When Zr₂BS (P6₃/mmc, no. 194) is calculated with DFT (r2SCAN), the bare conduction-electron plasma energy Ep is 4.07 eV, the minimum Drude plasma frequency over polarization directions is 1.56 eV, the lowest bulk plasmon energy is 19.44 eV, the solar absorptance at zero transmittance is 54 %, the visible light transmission (VLT) through a 10 nm film is 36 % and the width of the energy range where the principal components of Re ε differ in sign is 0.50 eV.